First-principles data

According to WC, the Hf-Fe-Co compound Hf4Fe3Co (space group Pmmm, no. 47) has a net spin moment of 0.1 μB per atom.